Simulation summary

LiIrBi₂O₆ in R3, neutral interstitial O, 30 atoms per supercell
functional: HISS
near-Fermi-level density of states (DOS, window half-width ≈ 0.4 eV): 0.222 states/eV per atom